Calculated properties

| compound | symmetry | case | functional | remark | result |
|---|---|---|---|---|---|
| AgZrF₅ | Immm | electrons | r2SCAN with spin–orbit coupling | - | Seebeck coefficient α for a doping density of 1e+18/cm³ at 300 K -445 uV/K; Seebeck coefficient α for a doping density of 1e+19/cm³ at 300 K -252 uV/K; Seebeck coefficient α for a doping density of 1e+20/cm³ at 300 K -90 uV/K; Seebeck coefficient α for a doping density of 1e+21/cm³ at 300 K -71 uV/K |
| PrNiGa₂ | Cmmm | - | r2SCAN meta-GGA | - | ħω_max 36 meV |
| TiSi₂O₆ | C2/c | electrons | r2SCAN with spin–orbit coupling | The electrons are so heavy that they may hop rather than move in bands, which the calculation assumes | maximum power factor divided by relaxation time at 300 K 7.7 ×10¹⁰ W/(m K² s); maximum power factor divided by relaxation time at 600 K 7.2 ×10¹⁰ W/(m K² s); maximum power factor divided by relaxation time at 900 K 6.6 ×10¹⁰ W/(m K² s) |
| SrGaGeH | P3m1 | - | r2SCAN meta-GGA | - | wavenumber ν̃ of the most intense IR line 843 1/cm; integrated IR intensity (strongest peak) 3758 km/mol; IR intensity summed over all modes 7764 km/mol; max. polar LO freq. 1292 1/cm |